Rh_Co in L12 VCo3 (1 out of 24) was studied in LDA, where its density of states N(E) averaged over approximately E_F ± 0.4 eV equals 1.051 states/eV per atom.
Se_S^{0} (site 3 of 7) in TaMo3S7Se (P3m1) (supercell size: 48 atoms, reference: pure elements) was studied in r²SCAN+D3(BJ), where its formation energy E_f equals 0.65 eV.
The (001) surface of Ba2CuP2O8 (C2/m) (6.6 Å film) was studied in HISS (remark: not the ground state), where its magnetic moment per atom equals 0.08 μ_B/atom.
Within r2SCAN, Ti4Nb3 (I4/mmm) is found to have an E_f of 0.06 eV per atom.
CoSBr (C2/m) was studied in r²SCAN+rVV10, where its mean spacing of neighbouring layers equals 5.802 Å.
IrPd2Zn5(1 0 0) surface (I4/mmm) (5.8 Å thick film) was studied in PBEsol, where its vacuum work function equals 4.68 eV.
Within r2SCAN, Nb2WMo4(1 0 0) surface (Fmm2) (6.3 Å thick film) is found to have a calculated band gap of 0.00 eV.
A neutral Sn-on-Sb antisite in a sheet of SnBiSbTe4 (28-atom cell, from the pure elements) was studied in r2SCAN, where its formation energy E_f equals -0.02 eV.
The (110) surface of Mg3Ir2Ag (P4/mmm) (11.2 Å film) was studied in PBEsol (remark: doubtful), where its density of states N(E) averaged over approximately E_F ± 0.2 eV equals 0.475 states/eV per atom.
Within r²SCAN+D3(BJ)-ATM+SOC, an atomically thin sheet of Hf2ZrSnS8 (C2/m) (1-layer-thick film) is found to have a CBM depth below vacuum of 5.52 eV.
Within r²SCAN+SOC, Se_Ge in zincblende SiGe (F-43m) (1 out of 27) (remark: doubtful: it includes the strain energy of another functional's geometry) is found to have a substitution energy E_sub of 1.52 eV.
ScPt3Al2 (P63/mmc) was studied in HSE06, where its density of states N(E) averaged over approximately E_F ± 0.4 eV equals 0.198 states/eV per atom.
PtAuCu6 (P4/mmm) was studied in SOGGA, where its density of states N(E) averaged over approximately E_F ± 0.4 eV equals 0.289 states/eV per atom.
SrCo2PAs (I4mm) was studied in HSE06, where its density of states N(E) averaged over approximately E_F ± 0.2 eV equals 0.292 states/eV per atom, its DOS spin polarization near E_F equals 58.63 % and its largest local magnetic moment (spin contribution) equals 1.087 μ_B.
VPt4Pd2 (C2/m) was studied in optB86b-vdW, where its density of states N(E) averaged over approximately E_F ± 0.2 eV equals 1.017 states/eV per atom.
K2Ni3Se4(0 1 0) surface (Fddd) (5.2 Å thick film) was studied in r2SCAN, where its CBM depth below vacuum equals 3.45 eV.
Within OFR2, Ag2In2Sn (P4/mbm) (remark: doubtful: it includes the strain energy of another functional's geometry) is found to have an E_f of 0.07 eV per atom.
Within r2SCAN, SrNiGe2(1 0 0) surface (Cmmm) (4.1 Å thick film) (remark: doubtful: the cells may differ in a second way, such as a distortion that only some of them made, so their differences needn't come from the stated change) is found to have a surface energy of 0.91 J m⁻².
Within r2SCAN, Ge_Mg in MgVO3 (Cmcm) (1 out of 8) is found to have a substitution energy E_sub of 4.87 eV.
Within r²SCAN+SOC, CaIn3Bi2 (C2/c) is found to have a density of states N(E) averaged over approximately E_F ± 0.4 eV of 0.399 states/eV per atom.
Within optPBE-vdW, Cs2KMoBr6 (Fm-3m) is found to have an E_f of -1.60 eV per atom.
Within rVV10, an atomically thin sheet of SiBiTe3 (R-3) (3 layers thick) is found to have a reciprocal of the direction-averaged inverse hole effective mass of 0.547 m_0.
ZrNbSb (Fmmm) was studied in r2SCAN, where its density of states N(E) averaged over approximately E_F ± 0.4 eV equals 0.505 states/eV per atom, its G_H equals 43.23 GPa, its Young's modulus (Voigt–Reuss–Hill average) equals 117.1 GPa, its ν (Hill average) equals 0.354, its v_L (polycrystal) equals 4.895 km s⁻¹ and its aggregate shear-wave velocity V_S equals 2.327 km s⁻¹.
A film with its surfaces parallel to the (10-10) planes of Y3Ni2CuAl3 (approximately 12 Å thick, indexed in the unit cell of the ordered structure) was studied in mBEEF, where its vacuum work function equals 3.06 eV.
Within PET-OMat-S (machine-learned potential), Si_Ga (site 3 of 4) in Ga4Al3N5P2 (Cm) (1 out of 8) is found to have a substitution energy E_sub of -0.30 eV.
Within r2SCAN, tetragonal MoO2(1 1 0) surface (13.1 Å thick film) is found to have a magnetic moment per atom of 0.67 μ_B/atom.
Within r²SCAN+rVV10, V_Ni^{0} (next to 4 Se and 2 Te) in a sheet of Ni2TeSe3 (36 atoms per supercell) is found to have a vacuum work function of 4.96 eV.
Within LDA, the (10-10) surface of CsK2At3 (P-3m1) (18.1 Å film) is found to have a calculated band gap of 1.98 eV.
Within HSE06, Li_Mg in MgZrN2 (Pnma) (1 out of 8) is found to have a calculated widest band gap in the vicinity of the Fermi level of 2.502 eV and a calculated gap between the highest occupied and lowest unoccupied levels of 0.000 eV.
Within PBEsol+DMFT, FeZn2Al3Ga3 (P-62m) is found to have a maximum long-time d-shell magnetic moment in the paramagnetic phase of 0.216 μ_B, a maximum instantaneous local moment of a d shell of 1.621 μ_B and a ratio of the quasiparticle effective mass to the band mass of 1.131.
La3AuS6(1 1 0) surface (P-1) (14.2 Å thick film) was studied in HISS+SOC (remark: doubtful: the cells may differ in a second way, such as a distortion that only some of them made, so their differences needn't come from the stated change), where its ionization potential (IP) equals 6.42 eV.
Within r²SCAN+D3(BJ), a neutral Se vacancy (site 3 of 3) in Ta2W2S5Se3 (P3m1) (36-atom cell) is found to have a mean outward NN displacement Δr around the defect of 0.185 Å and a largest displacement of a host atom of 0.513 Å.